Computed values

formula; symmetry; system; functional; remark; result
InAl3P4; P-43m; Bi substituting for P, an ordered alloy; DD-RSH-CAM; -; spectral width of the emission at T = 300 K (e⁻ capture, initial q = +1) 0.30 eV
MgZn3Se4; P-43m; Hf substituting for Zn, an ordered alloy; DD-RSH-CAM; -; luminescence band width at 300 K for capture of a hole by the defect with charge +1 0.35 eV
Zn4SeS3; P-43m; Si substituting for S, an ordered alloy; DD-RSH-CAM; -; luminescence band width at 300 K for capture of a hole by the defect with charge -1 0.39 eV
MgZnSe2; P-4m2; Sc substituting for Zn, an ordered alloy; DD-RSH-CAM; this method missed its lab check on levels; luminescence band width at 300 K for capture of a hole by the defect with charge 0 0.33 eV
Si2CN4; Aea2; vanadium substituting for Si; HSE06; this method missed its lab check on levels; spectral width of the emission at T = 300 K (e⁻ capture, initial q = 0) 0.78 eV
Ga3AlP4; P-43m; B substituting for P, an ordered alloy; HSE06; -; spectral width of the emission at T = 300 K (e⁻ capture, initial q = -1) 0.31 eV
YAl3N4; Cm; Ce substituting for Y, an ordered alloy; HSE06; not checked against measurements; luminescence band width at 300 K for capture of a hole by the defect with charge 0 0.55 eV
HfSiO4; I4_1/amd; Pd substituting for Si; HSE06; -; luminescence band width at 300 K for capture of a hole by the defect with charge -2 0.67 eV